Computed values

* BaOsCoO6 in P312, neutral cobalt self-interstitial, 27-atom cell: LDA+U M_tot per cell 10 μB, maximum local spin moment 2.870 μB
* SrAuAg in Pnma, Ba substituting for Sr, 1 in 8: HSE06 (remark: doubtful: it includes the strain energy of another functional's geometry) substitution energy E_sub 0.06 eV